clean W(110) surface, reaction MoO2(acac)2 → MoO(acac)2* + O* (MoO2(acac)2 = bis(acetylacetonato)dioxomolybdenum) at a full inhibitor layer of acetic acid (bound by AcOH → C2H3O2* + ½ H2; 7.4 per nm²), supercell area 1.48 nm², p_gas = 10 Pa
functional: transition-state theory on r2SCAN+rVV10
remark: not checked against measurements; from a constrained structure, not a true saddle; the final products' energy is unknown; the inhibitors move aside, over an unknown barrier; with estimated vibrations
log10 of the net rate per site in s⁻¹, ignoring competing reactions (150 °C): -50.4
log10 of the net rate per site in s⁻¹, ignoring competing reactions (250 °C): -41.8
log10 of the net rate per site in s⁻¹, ignoring competing reactions (350 °C): -36.0

clean Cu(111) surface, reaction C7H5O2* → C7H5O* + O* at a full inhibitor layer of benzoic acid (bound by PhCOOH → C7H5O2* + ½ H2; 5.4 per nm²), cell footprint 1.48 nm²
functional: optB88-vdW//r2SCAN+rVV10
remark: r2SCAN+rVV10 missed its lab check on layers' densities and losses; other bonds change too; the products may lie far above their lowest places
reaction energy (to the adsorbed products): 2.11 eV

Si(100)-(2×1), with one Cl on each dimer atom, reaction MoOCl4 → MoOCl4 (which only trades Cl with the surface, and is left with no bond to it), 1.18 nm² cell
functional: HSE06-D3(BJ)//r2SCAN+rVV10
remark: not checked against measurements; a product has no bond to the surface, and might desorb
reaction energy (from the separated reactants to the adsorbed products): -0.40 eV

OH-terminated wz-CoO(0001), 5.7 bridge-bonded OH per nm², a model for cobalt's native oxide, reaction [C4H9O3P]H* + HfCl4 → [C4H9O3P]HfCl3* + HCl at a full inhibitor layer of butylphosphonic acid (bound by BuPO3H2 → PC4H10O3* + H*; 2.8 per nm²), supercell area 1.40 nm², p_gas = 10 Pa
functional: transition-state theory on rev-vdW-DF2//r2SCAN+rVV10
remark: not checked against measurements; a chelated product may be lower; from a constrained structure, not a true saddle; the rate leaves out the wait in a deeper state, so may be far too fast; the top is only an upper limit; the top may be a constrained point on the way into the layer; this method nearly closes the oxide's gap; with estimated vibrations
log10 of the reverse rate constant in s⁻¹ (250 °C): 3.9

amorphous HfO2 with 6.7 OH per nm², reaction HfCl4 → HfCl3* + Cl* at a full inhibitor layer of 1,2,4-triazole (bound by triazole + OH* → C2H2N3* + H2O; 4.2 per nm²), less one molecule per cell,, 1.19 nm² cell
functional: HSE06-D3(BJ)//r2SCAN+rVV10
remark: not checked against measurements; an unconfirmed saddle; one patch of a glass that a learned potential made
transition-state energy (relative to the separated reactants): -0.54 eV
activation barrier (from the adsorbed state): 1.00 eV
shift of the transition-state energy by the inhibitor (inhibited less uninhibited surface, each at its best site): 1.83 eV

clean (100) surface of TiN, MoCl5 adsorbed on a full inhibitor layer of 1,3-diisopropylimidazol-2-ylidene (bound by IiPr → C9H15N2* + ½ H2; 1.7 per nm²), cell footprint 1.78 nm²
functional: r2SCAN+rVV10
remark: not checked against measurements; its electronic state is in doubt
molecular adsorption energy (negative if bound): -4.45 eV

SiO2 (amorphous, dried, strained exposed Si, 1.4 free OH/nm²), tricarbonyl(trimethylenemethane)ruthenium adsorbed on a full inhibitor layer of (dimethylamino)trimethylsilane (bound by SiMe3(NMe2) → SiC3H9* + C2H6N*; 0.7 per nm²), cell footprint 1.45 nm²
functional: transition-state theory on HSE06-D3(BJ)//r2SCAN+rVV10
remark: not checked against measurements; one patch of a glass that a learned potential made; the slab has a lower form; with estimated vibrations
Arrhenius activation energy of molecular desorption (250 °C): 0.67 eV
log10 of the rate constant of molecular desorption in s⁻¹ (150 °C): 9.5
log10 of the rate constant of molecular desorption in s⁻¹ (250 °C): 11.1
log10 of the rate constant of molecular desorption in s⁻¹ (350 °C): 12.1

clean Ru(0001) surface, bis(hexafluoroacetylacetonato)copper adsorbed, cell footprint 1.57 nm²
functional: RPBE//r2SCAN+rVV10
remark: not checked against measurements; crowded by its periodic images; the adsorbed molecule has a nearly broken bond
molecular adsorption energy (negative if bound): -0.02 eV

bare TiSi2(001) in the C54 phase, reaction C5H13O2Si* + H2O → C5H14O3Si + H* at a full inhibitor layer of trimethoxy(propyl)silane (bound by Si(nPr)(OMe)3 → SiC5H13O2* + CH3O*; 1.3 per nm²), supercell area 1.57 nm², p_gas = 10 Pa
functional: transition-state theory on r2SCAN+rVV10
remark: this method missed its lab check on layers' densities and losses; a higher saddle may lie on the way; other bonds change too; the slab has a lower form; with estimated vibrations
log10 of the net rate per site in s⁻¹, ignoring competing reactions (150 °C): 0.8
log10 of the net rate per site in s⁻¹, ignoring competing reactions (250 °C): 1.6
log10 of the net rate per site in s⁻¹, ignoring competing reactions (350 °C): 1.7
log10 of the net rate per site in s⁻¹, ignoring competing reactions (450 °C): 1.7

Si0.5Ge0.5(100), with OH on each dimer's Si and H on its Ge, on alternate sides of the row, reaction O-[C3H9Si]* + Hf(NMe2)4 → O-Hf(NMe2)3* + [C3H9Si]NMe2 (Hf(NMe2)4 = tetrakis(dimethylamido)hafnium) at a full inhibitor layer of (dimethylamino)trimethylsilane (bound by SiMe3(NMe2) + H* → SiC3H9* + C2H7N; 3.3 per nm²), 1.22 nm² cell, gas at 10 Pa
functional: transition-state theory on ωB97M-V//r2SCAN+rVV10
remark: not checked against measurements; from a constrained structure, not a true saddle; one random arrangement of the alloy; with estimated vibrations
Arrhenius activation energy of the reaction from the adsorbed state (250 °C): 3.04 eV
log10 of the rate constant of the reaction from the adsorbed state in s⁻¹ (250 °C): -20.5
log10 of the reaction probability per collision (250 °C): -33.9

a-WO3 with 4.1 OH/nm² (W native oxide model), reaction O-H* + Mo(MeCp)(CO)2(NO) → O-Mo(CO)2(NO)* + MeCpH (Mo(MeCp)(CO)2(NO) = dicarbonyl(methylcyclopentadienyl)(nitrosyl)molybdenum), supercell area 1.46 nm², p_gas = 10 Pa
functional: transition-state theory on r2SCAN+rVV10
remark: this method missed its lab check on sticking probabilities; a lower path may exist; one patch of a glass that a learned potential made
log10 of the net rate per site in s⁻¹, ignoring competing reactions (150 °C): -1.5
log10 of the net rate per site in s⁻¹, ignoring competing reactions (250 °C): -1.5
log10 of the net rate per site in s⁻¹, ignoring competing reactions (350 °C): -1.5
log10 of the net rate per site in s⁻¹, ignoring competing reactions (450 °C): -1.4

amorphous Si3N4 with 4.3 NH2 and 4.3 NH per nm², reaction N-H* + HfCp(NMe2)3 → N-Hf(C5H5)(NMe2)2* + HNMe2 (HfCp(NMe2)3 = (cyclopentadienyl)tris(dimethylamido)hafnium), 1.16 nm² cell, gas at 10 Pa
functional: transition-state theory on rev-vdW-DF2//r2SCAN+rVV10
remark: this method missed its lab check on sticking probabilities; a lower, reacted state exists; its edge-sharing tetrahedra may be unusually reactive; one patch of a glass that a learned potential made; the slab has a lower form
log10 of the net rate per site in s⁻¹, ignoring competing reactions (150 °C): -0.6
log10 of the net rate per site in s⁻¹, ignoring competing reactions (250 °C): -1.3
log10 of the net rate per site in s⁻¹, ignoring competing reactions (350 °C): -1.8
log10 of the net rate per site in s⁻¹, ignoring competing reactions (450 °C): -2.1

amorphous InGaZnO4 surface with an OH density of 6.9 nm⁻², reaction O-H* + Hf(NEtMe)4 → O-Hf(NEtMe)3* + HNEtMe (Hf(NEtMe)4 = tetrakis(ethylmethylamido)hafnium), supercell area 2.33 nm², p_gas = 10 Pa
functional: transition-state theory on HSE06-D3(BJ)//r2SCAN+rVV10
remark: r2SCAN+rVV10 missed its lab check on sticking probabilities; includes a rearrangement of the surface; one patch of a glass that a learned potential made; other bonds change too; the adsorbed molecule has a nearly broken bond; the slab has a lower form
Arrhenius activation energy of the reaction from the adsorbed state (250 °C): 0.04 eV
log10 of the rate constant of the reaction from the adsorbed state in s⁻¹ (250 °C): 12.4

molybdenum (110) surface with an ordered (2×1) oxygen adlayer in three-fold hollows at half-monolayer coverage, tricarbonyl(trimethylenemethane)ruthenium adsorbed, cell footprint 1.12 nm²
functional: r2SCAN+rVV10
remark: not checked against measurements; a lower, reacted state exists
molecular adsorption energy (negative if bound): -1.01 eV

a-Si2N2O with NH2, OH and NH surface densities of 1.7, 3.4 and 3.4 nm⁻², reaction N-H* + Ru(EtCp)2 → N-Ru(EtCp)* + EtCpH (Ru(EtCp)2 = bis(ethylcyclopentadienyl)ruthenium) at a full inhibitor layer of (dimethylamino)trimethylsilane (bound by SiMe3(NMe2) + H* → SiC3H9* + C2H7N; 2.5 per nm²), cell footprint 1.18 nm²
functional: ωB97M-V//r2SCAN+rVV10
remark: not checked against measurements; a higher saddle may lie on the way; from a constrained structure, not a true saddle; its edge-sharing tetrahedra may be unusually reactive; one patch of a glass that a learned potential made; the slab has a lower form
transition-state energy (relative to the separated reactants): 2.85 eV
activation barrier (from the adsorbed state): 3.63 eV
shift of the transition-state energy by the inhibitor (inhibited less uninhibited surface, each at its best site): 1.25 eV

clean CoSi2(111) surface with Si-Co-Si trilayer termination, reaction Hf(NMe2)4 → C8H23HfN4* + H* (by C-H scission; Hf(NMe2)4 = tetrakis(dimethylamido)hafnium) at a full inhibitor layer of butanethiol (bound by BuSH → C4H9S* + H*; 3.6 per nm²), cell footprint 1.10 nm²
functional: r2SCAN+rVV10
remark: not checked against measurements; a product has no bond to the surface, and might desorb
reaction energy (from the separated reactants to the adsorbed products): 0.70 eV